the gas-phase reaction GaH2(CF3) → GaH + CHF3 by transition-state theory on PBE0-D3(BJ) (remark: not checked against measurements) -> log10 of the high-pressure-limit rate constant in s⁻¹ at 300 °C -7.8